At the PET-OMat-S (machine-learned potential) level, a neutral Y-site vacancy (V_Y) (6-fold site) in Y3Al2 (P4/mbm, No. 127) (Y-rich limit, 30-atom supercell) shows a formation energy of 2.8 eV.

According to PET-OMat-S (machine-learned potential), neutral Pd on the Ti site (Pd_Ti) in Ti4PdS8 (I-4m2, No. 119) (26-atom supercell, referenced to the pure elements) has a formation energy of 3.2 eV.

According to mBEEF, a neutral Ca-site vacancy (V_Ca) in Ca2Cu4GaSi3 (P-4m2, No. 115) (30-atom supercell, referenced to the pure elements) (remark: doubtful: it includes the strain energy of another functional's geometry) has a formation energy of 3.6 eV.

According to GGA-PBEsol, a neutral In-site vacancy (V_In) in InMnTiS3 (Cmcm, No. 63) (36-atom supercell, referenced to the pure elements) (remark: not the ground state) has a formation energy of 0.5 eV.